Calculated properties

Q: What does r2SCAN give for lead impurity at the CSL Σ5 (310)[001] symmetric tilt boundary in fcc copper (1 solute atom per 0.81 nm²) (remark: this method missed its lab check)?
A: The energy change on moving the solute from a substitutional site in bulk Cu to the most stable segregation site is -1.39 eV.